{"compound": "monoclinic PdPt5Sn8", "space_group": "No. 10", "method": "DFT (PBEsol)", "crystal density [g/cc]": 11.49, "mean nearest-neighbor separation [Å]": 2.702, "a-axis lattice constant [Å]": 7.420, "b-axis lattice constant [Å]": 4.277, "c [Å]": 9.570, "lattice angle β of the conventional cell [deg]": 104.9}
{"compound": "tetragonal CuHg2GaSe4", "space_group": "No. 82", "system": "Ni_{Ga} center, 1 in every 5 substituted", "method": "DFT (PBEsol)", "remark": "doubtful: the moment doesn't fit the electron count, so bands are partly filled on this k-mesh", "total spin magnetic moment of the cell [μB]": 1.956, "largest single-site spin moment (m_max) [μB]": 0.864}